Simulation summary

- C14H20N2O (space group P-1): r2SCAN+rVV10 cell volume per atom 8 Å3/atom
- cubic Mn₄NiCuSe₈ (space group F4̄3m): DFT (r2SCAN) cell volume per atom 20 Å3/atom
- orthorhombic Cu₃NiLa₄ (space group Pmm2): DFT (r2SCAN) cell volume per atom 24 Å3/atom
- Ti2CrPd (space group P4/mmm): DFT (r2SCAN) cell volume per atom 15 Å3/atom
- orthorhombic titanium monosilicide (space group Cmcm): DFT (r2SCAN) cell volume per atom 15 Å3/atom
- triclinic TiIn₂TlBr₆ (space group P1̄): r2SCAN+U+rVV10 cell volume per atom 33 Å3/atom
- orthorhombic SnSc₄S₂ (space group Cmcm): DFT (r2SCAN) cell volume per atom 21 Å3/atom
- tetragonal Zn₆PtPd (space group P4/mmm): DFT (r2SCAN) cell volume per atom 14 Å3/atom
- Cs2TaI2Br4 (space group I4/mmm): r2SCAN+rVV10 cell volume per atom 37 Å3/atom
- triclinic Cu₂Bi₄LaSr₃O₁₂ (space group P1): r2SCAN+U+rVV10 cell volume per atom 16 Å3/atom
- tetragonal Bi₂MgY (space group P4/nmm): r2SCAN+rVV10 cell volume per atom 28 Å3/atom
- Al2CrO5 (space group Cmcm): r2SCAN+U cell volume per atom 10 Å3/atom